[r²SCAN] B2Ba3Pt6Rh [R-3m]: formation energy from the elements = -0.7 eV/atom
[r²SCAN] Ru5SnZr4 [P4/mmm]: formation energy from the elements = -0.6 eV/atom
[r²SCAN] La5OSi3 [P6_3/mcm]: reflectivity at 450 nm = 46 %, reflectivity at 550 nm = 44 %, reflectivity at 633 nm = 40 %, reflectivity at 650 nm = 39 %
[r²SCAN] Au5Sc4Zn [P4/mmm]: ε2^inter(0.5 eV) = 104, ε2^inter(0.75 eV) = 35, ε2^inter(1 eV) = 18, ε2^inter(1.25 eV) = 14, ε2^inter(1.5 eV) = 12, ε2^inter(2 eV) = 11
[r²SCAN] Cl6InLi2Na [R3]: per-atom electron population of the occupied In(5s) states = 0.8, centre of gravity of the occupied In 5s states with respect to the top of the valence band = -5.58 eV, per-atom electron population of the occupied In(5p) states = 1.4, per-atom electron population of the occupied Cl(3p) states = 5.6, centre of gravity of the occupied Cl 3p states with respect to the top of the valence band = -1.08 eV
[r²SCAN+U+rVV10] CuN4H12I4 [C2/m]: per-atom electron population of the occupied Cu(3d) states = 9.3, centre of gravity of the occupied Cu 3d states with respect to the top of the valence band = -3.71 eV, per-atom electron population of the occupied N(2p) states = 4.3, centre of gravity of the occupied N 2p states with respect to the top of the valence band = -6.15 eV, per-atom electron population of the occupied H(1s) states = 0.5, centre of gravity of the occupied H 1s states with respect to the top of the valence band = -7.28 eV
[r²SCAN] N5Na3Si3 [P-1]: formation energy from the elements = -1.0 eV/atom
[r²SCAN] Ba2PPt8 [Amm2]: absorption cross section per unit volume of a small sphere in water from 400 to 700 nm = 15 μm²/μm³, absorption cross section per unit volume of a small sphere in water from 700 to 1350 nm = 4.8 μm²/μm³
[r²SCAN] Mg2SnTi [P4/mmm]: atomic volume = 20 Å³ per atom
[r²SCAN+rVV10] C16H10N2OS [P-1]: K/G = 3.06, longitudinal wave speed cL = 3.53 km s⁻¹, shear sound velocity = 1.68 km s⁻¹, average sound speed v_avg = 1.89 km s⁻¹, Debye temperature = 257 K, minimum lattice thermal conductivity κ_min = 0.80 W m⁻¹ K⁻¹
[r²SCAN] As2La2NiPd [P-6m2]: reflectivity at 450 nm = 37 %, reflectivity at 550 nm = 47 %, reflectivity at 633 nm = 46 %, reflectivity at 650 nm = 45 %
[r²SCAN] HfPdCu [P4/nmm]: Drude plasma frequency = 4.29 eV, root mean square (RMS) electron velocity on the Fermi surface = 5.86 ×10⁵ m/s, λ × ρ0 = 16.8 ×10⁻¹⁶ Ω m², ħω_p,min = 3.74 eV, Drude plasma energy (maximum over directions) = 4.54 eV, electrical resistivity times electron mean free path (ρ·λ) for transport along the best axis = 14.9 ×10⁻¹⁶ Ω m²
[r²SCAN] SrPd2Sb [Pnma]: average volume of strontium atoms by Bader partitioning = 19.0 Å^3, average volume of palladium atoms by Bader partitioning = 23.1 Å^3, average volume of antimony atoms by Bader partitioning = 24.9 Å^3
[r²SCAN+U] Bi2CoO6 [P321]: atomic volume = 12 Å³ per atom
[r²SCAN] FeMgP [P4/nmm]: d(log moment)/d(log volume) = 0.29, inverse volume compressibility = 105 GPa
[HSE] F6Li2Si [P321]: calculated energy band gap = 11.0 eV